Simulation summary

germanium monovacancy near the interface of SiO2 with the (001) face of germanium, 0.8 Å into the Ge from interface 1, at a site bonded to 2 Ge + 2 O; HISS (remark: one site in one model; one charge is only metastable; includes a wider rearrangement of the stack; not converged with the cell's size; the same calculation in HSE06 missed its lab check); (+1/0) charge transition level above the Ge VBM -0.10 eV
interstitial H near the GeO2/Ge(111) interface, z = 5.8 Å into a-GeO2 (z = 0 at interface 1), nearest bonded atoms 1 O at q = +1 and 1 O at q = -1; TASK (remark: one site in one model; includes a wider rearrangement of the stack; the H stays a proton, with its electrons on the stack's own atoms; its depth differs with its charge; the same calculation in HSE06 missed its lab check); (+1/-1) charge transition level above the Ge VBM 0.43 eV
interstitial O near the interface of HfO2 on Ge(001), 0.5 Å into the Ge from interface 1, the upper (001) face of Ge against HfO2, bonded to 2 Ge at charge +2, bonded to 1 Ge + 1 Hf at charge -2; HISS (remark: one site in one model; one charge is only metastable; includes a wider rearrangement of the stack; the defect moves or rebonds away from this site; not converged with the cell's size; its depth differs with its charge; the same calculation in HSE06 missed its lab check); (0/-1) charge transition level above the Ge VBM 1.89 eV; (0/-2) charge transition level above the Ge VBM 1.19 eV
interstitial O near the Al2O3/Ge(001) interface, 0.6 Å into the Ge from interface 2, the lower (001) face of Ge against Al2O3, bonded to 2 Ge at charge 0, bonded to 1 Al + 2 Ge at charge -2; HISS (remark: one site in one model; one charge is only metastable; not converged with the cell's size; the same calculation in HSE06 missed its lab check); (0/-2) charge transition level above the Ge VBM 1.00 eV